Q: What does harmonic transition-state theory on r2SCAN+rVV10//rev-vdW-DF2 give for the elementary step CH$_3$C(CH$_3$)C(CH$_3$)CH$_3$* + * → CH$_3$C(CH$_2$)C(CH$_3$)CH$_3$* + H* on Ru(10$\bar{1}$5) (remark: the same calculation in rev-vdW-DF2 missed its lab check on barriers)?
A: The log10 of the forward rate constant in s⁻¹ (200 °C) is 11.3, the log10 of the forward rate constant in s⁻¹ (300 °C) is 11.6, the log10 of the forward rate constant in s⁻¹ (400 °C) is 11.8, the log10 of the backward rate constant in s⁻¹ (300 °C, per site at unit coverages) is 4.9 and the log10 of the reaction probability per collision from the gas (300 °C) is 0.0.

Q: What does harmonic transition-state theory on RPBE//rev-vdW-DF2 give for the surface reaction CHC(O)O_ads → CO$_2$_ads + CH_ads over Rh(111)?
A: The log10 of the forward rate constant in s⁻¹ (200 °C) is 8.6, the log10 of the forward rate constant in s⁻¹ (300 °C) is 9.4, the log10 of the forward rate constant in s⁻¹ (400 °C) is 9.9 and the log10 of the backward rate constant in s⁻¹ (300 °C, per site at unit coverages) is -1.9.

Task: estimate the harmonic transition-state theory on rev-vdW-DF2 result for the surface reaction NH$_2$NH_ads → NH$_2$_ads + NH_ads over Mo(110) (remark: this method missed its lab check on barriers).
Answer: log10 of the forward rate constant in s⁻¹ (200 °C) 9.7, log10 of the forward rate constant in s⁻¹ (300 °C) 10.4, log10 of the forward rate constant in s⁻¹ (400 °C) 11.0 and log10 of the backward rate constant in s⁻¹ (300 °C, per site at unit coverages) -11.2